First-principles data

silanol-terminated SiO2(101) in the α-cristobalite structure, α_OH = 4.9 OH/nm² (single silanols only), reaction O-HfI3* + H2S → O-HfI2(SH)* + HI (co-reactant's ligand exchange; following O-H* + HfI4 → O-HfI3* + HI; the grafted Hf is bonded to one O and one OH of the surface), 1.63 nm² cell by r²SCAN+rVV10 => ZPE contribution to the surface reaction barrier E_a, referenced to the adsorbed reactant -0.02 eV, ZPE correction to the apparent activation barrier, measured from the separated reactants 0.03 eV, ZPE(adsorbed state before reaction) − ZPE(separated reactants) 0.05 eV, ΔZPE of reaction (separated reactants → separated products) -0.03 eV
clean Si(001)-2×1, reaction AsH2C(CH3)3(g) → AsHC(CH3)3* + H* (dissociative adsorption) at neighbouring atoms of two dimers in one row (bare Si and bare Si), 2.36 nm² cell by r²SCAN+rVV10 => ZPE contribution to the surface reaction barrier E_a, referenced to the adsorbed reactant -0.10 eV, ZPE correction to the apparent activation barrier, measured from the separated reactants -0.07 eV, ZPE(adsorbed state before reaction) − ZPE(separated reactants) 0.03 eV
clean Si(001)-2×1, reaction SiH3CH3(g) → SiH2CH3* + H* (dissociative adsorption; SiH2CH3 goes to the C atom and H to the Si atom) at the two atoms of one dimer (bare Si and bare C), 2.36 nm² cell by r²SCAN+rVV10 => ZPE contribution to the surface reaction barrier E_a, referenced to the adsorbed reactant 0.00 eV, ZPE correction to the apparent activation barrier, measured from the separated reactants 0.03 eV, ZPE(adsorbed state before reaction) − ZPE(separated reactants) 0.03 eV, zero-point energy correction to the reaction energy from the separated reactants to the product 0.06 eV
otherwise hydrogen-covered silicon (110) surface, reaction AsH3(g) → AsH2* + H* (dissociative adsorption) at two bonded surface atoms (bare Ge and bare Ge), 1.25 nm² cell by r²SCAN+rVV10 => ZPE contribution to the surface reaction barrier E_a, referenced to the adsorbed reactant -0.10 eV, ZPE correction to the apparent activation barrier, measured from the separated reactants -0.03 eV, ZPE(adsorbed state before reaction) − ZPE(separated reactants) 0.07 eV, zero-point energy correction to the reaction energy from the separated reactants to the product 0.06 eV
otherwise bare Ge(001)-(2×1), reaction BH* → B* + H* (decomposition of an adsorbed fragment; the group's H moves to a surface Ge atom that is two bonds from its site) bridging the two atoms of one dimer (Ge and Ge), 2.56 nm² cell by r²SCAN+rVV10 => ZPE correction to E_a -0.12 eV, change in the calculated reaction energy on including ZPE -0.05 eV
GaAs(110), with one OH on each top Ga and one H on each top As, etch step *Ga + *AsH + HF(g) + HF(g) → *Ga-F + *AsH-H + HF(g) (HF splitting its H-F bond over Ga and AsH, with a second HF as the proton's relay), 1.35 nm² cell by r²SCAN+rVV10 (remark: the surface is metastable, as it has a lower form) => zero-point energy contribution to the activation energy from the adsorbed state -0.11 eV, zero-point vibrational energy correction to the TS energy, with separated reactants as the zero of energy 0.04 eV, ΔZPE for co-adsorbing both reactant molecules prior to reaction 0.15 eV, ΔZPE of reaction (separated reactants → separated products) 0.01 eV
pristine amorphous InGaZnO4 surface, etch step CH3F(g) → CH3 (on 1 O) + F (on 1 In and 1 Zn) (CH3F breaking its C-F bond), 1.16 nm² cell by r²SCAN+rVV10 (remark: one patch of a glass that a learned potential made) => zero-point energy contribution to the activation energy from the adsorbed state -0.04 eV, zero-point vibrational energy correction to the TS energy, with separated reactants as the zero of energy 0.00 eV, ZPE correction to E_ads before reaction 0.05 eV, zero-point energy correction to the reaction energy, from separated reactants to product 0.05 eV
clean (001) facet of m-HfO2, etch step PF3(g) → F (on 2 Hf) + PF2 (on 1 Hf and 1 O) (PF3 breaking its P-F bond), 1.06 nm² cell by r²SCAN+rVV10 (remark: the surface is metastable, as it has a lower form) => zero-point energy contribution to the activation energy from the adsorbed state -0.01 eV, zero-point vibrational energy correction to the TS energy, with separated reactants as the zero of energy 0.01 eV, ZPE correction to E_ads before reaction 0.02 eV, zero-point energy correction to the reaction energy, from separated reactants to product 0.04 eV
hydroxylated anatase TiO2(001) bearing 4.7 terminal OH groups per nm², etch step *Ti + *OH + HF(g) + HF(g) → *Ti-F + HF(g) + H2O(g) (HF turning OH into H2O, with a second HF as the proton's relay), 1.28 nm² cell by r²SCAN+rVV10 => zero-point energy contribution to the activation energy from the adsorbed state -0.05 eV, zero-point vibrational energy correction to the TS energy, with separated reactants as the zero of energy 0.09 eV, ΔZPE for co-adsorbing both reactant molecules prior to reaction 0.14 eV